An O atom (of a hydroxyl; neighbours Ga at 1.86 Å (which has 4 O), Ga at 1.97 Å (5 O); H at 0.968 Å; 0.97 Å from the defect) at interstitial H (charge -1; as a hydroxyl; nearest metals Ga at 2.4 Å, Ga at 2.4 Å, Ga at 2.9 Å, Ga at 3.3 Å and Ga at 3.4 Å) in Ga2O3 in the amorphous phase was studied in r²SCAN (remark: not checked against measurements; a learned potential made the glass; metals trap two of the electrons; includes a lasting rearrangement of the glass; without the cell's charged background, about 0.2 eV higher per unit of positive charge; with the core hole its sign may differ), where its initial-state O 1s binding energy relative to the average for oxygen in the defect-free film equals 1.04 eV and its initial-state ΔBE(O 1s) vs. the same atom without the defect equals 1.59 eV.
An O atom (bonded to 1 Ga and 3 Zn; 3.27 Å from the defect) at interstitial H (charge -1; as H on metal; nearest metals Zn at 1.6 Å, Ga at 2.2 Å, Ga at 2.6 Å, Ga at 3.0 Å and Zn at 3.1 Å) in In-Ga-Zn oxide (amorphous, 1:1:4 metal atomic ratio) was studied in r²SCAN (remark: not checked against measurements; a learned potential made the glass; usually not the lowest form at this charge; includes a lasting rearrangement of the glass; without the cell's charged background, about 0.2 eV higher per unit of positive charge; with the core hole its sign may differ), where its initial-state O 1s binding energy relative to the average for oxygen in the defect-free film equals 0.08 eV and its initial-state ΔBE(O 1s) vs. the same atom without the defect equals 0.11 eV.
An O atom (bonded to 3 Ga and 1 Zn; 3.72 Å from the defect) at an O vacancy (charge +2; the missing O was bonded to 3 Ga; nearest metals Ga at 1.7 Å, Ga at 2.4 Å, Ga at 2.7 Å, Ga at 2.9 Å and Ga at 3.2 Å) in gallium zinc oxide (amorphous, 5 Ga per 1 Zn) was studied in r²SCAN (remark: not checked against measurements; a learned potential made the glass; without the cell's charged background, about 0.2 eV higher per unit of positive charge; with the core hole its sign may differ), where its initial-state O 1s binding energy relative to the average for oxygen in the defect-free film equals 0.33 eV and its initial-state ΔBE(O 1s) vs. the same atom without the defect equals 0.17 eV.
An O atom (bonded to 1 Ga and 2 Zn; 3.51 Å from the defect) at an O vacancy (charge 0; the missing O was bonded to 4 Zn; nearest metals Zn at 1.6 Å, Zn at 1.8 Å, Zn at 1.8 Å, Zn at 2.9 Å and Zn at 3.1 Å) in amorphous In-Ga-Zn oxide (In:Ga:Zn = 1:3:6) was studied in r²SCAN (remark: not checked against measurements; a learned potential made the glass; with the core hole its sign may differ), where its initial-state O 1s binding energy relative to the average for oxygen in the defect-free film equals 0.08 eV and its initial-state ΔBE(O 1s) vs. the same atom without the defect equals 0.03 eV.
An O atom (bonded to 4 In; 2.97 Å from the defect) at interstitial H (charge -1; as a hydroxyl; nearest metals Zn at 2.3 Å, Zn at 2.5 Å, In at 2.8 Å, Zn at 3.3 Å and In at 3.3 Å) in indium zinc oxide (amorphous, 1 In per 1 Zn) was studied in r²SCAN (remark: not checked against measurements; a learned potential made the glass; it may ionize in a larger cell; metals trap two of the electrons, and in HSE06 such forms are almost never as stable as charge +1; without the cell's charged background, about 0.2 eV higher per unit of positive charge; with the core hole its sign may differ), where its initial-state O 1s binding energy relative to the average for oxygen in the defect-free film equals -0.19 eV and its initial-state ΔBE(O 1s) vs. the same atom without the defect equals -0.18 eV.
Within r²SCAN, an O atom (bonded to 2 Ga and 1 Zn; 3.73 Å from the defect) at an O vacancy holding one H (charge -1; as H on metal; the missing O was bonded to 1 Ga and 3 Zn; nearest metals Ga at 1.7 Å, Zn at 1.9 Å, Zn at 2.1 Å, Zn at 2.3 Å and Ga at 3.5 Å) in amorphous Ga-Zn oxide (Ga:Zn = 1:2) (remark: not checked against measurements; a learned potential made the glass; metals trap two of the electrons, and in HSE06 such forms are almost never as stable as charge +1; without the cell's charged background, about 0.2 eV higher per unit of positive charge; with the core hole its sign may differ) is found to have an initial-state O 1s binding energy relative to the average for oxygen in the defect-free film of 0.33 eV and an initial-state ΔBE(O 1s) vs. the same atom without the defect of -0.20 eV.
Within r²SCAN, an O atom (bonded to 3 In and 1 Zn; 2.89 Å from the defect) at interstitial H (charge -1; as a hydroxyl; nearest metals Zn at 2.4 Å, In at 2.6 Å, In at 2.7 Å, Ga at 2.9 Å and Zn at 2.9 Å) in In-Ga-Zn oxide (amorphous, 1:1:2 metal atomic ratio) (remark: not checked against measurements; a learned potential made the glass; it may ionize in a larger cell; metals trap two of the electrons, and in HSE06 such forms are almost never as stable as charge +1; includes a lasting rearrangement of the glass; without the cell's charged background, about 0.2 eV higher per unit of positive charge; with the core hole its sign may differ) is found to have an initial-state O 1s binding energy relative to the average for oxygen in the defect-free film of 0.03 eV and an initial-state ΔBE(O 1s) vs. the same atom without the defect of -0.15 eV.
Within r²SCAN, an O atom (bonded to 2 In and 2 Zn; 2.92 Å from the defect) at an O vacancy holding two H (charge +2; as one H on metal and a hydroxyl; the missing O was bonded to 4 Zn; nearest metals Zn at 1.7 Å, Zn at 2.0 Å, Zn at 2.2 Å, Zn at 2.6 Å and In at 3.1 Å) in indium zinc oxide (amorphous, 1 In per 5 Zn) (remark: not checked against measurements; a learned potential made the glass; includes a lasting rearrangement of the glass; without the cell's charged background, about 0.2 eV higher per unit of positive charge; with the core hole its sign may differ) is found to have an initial-state O 1s binding energy relative to the average for oxygen in the defect-free film of 0.08 eV and an initial-state ΔBE(O 1s) vs. the same atom without the defect of 0.13 eV.